formula; space group; functional; remark; result
PtRu8; I4/mmm; GGA-PBEsol; doubtful: two programs disagree under PBEsol; "extinction coefficient k at 589 nm 6.108; extinction coefficient k at 193 nm 2.370"
Cr4NiGaC2; P-6m2; r²SCAN; doubtful: two programs disagree under PBEsol; extinction coefficient k at 589 nm 3.726
Sr4Al2Ge2AsP; Pm; LDA; doubtful; extinction coefficient k at 589 nm 2.319
Ta6GaSi; P-6m2; GGA-PBEsol; doubtful: two programs disagree under PBEsol; extinction coefficient k at 589 nm 3.156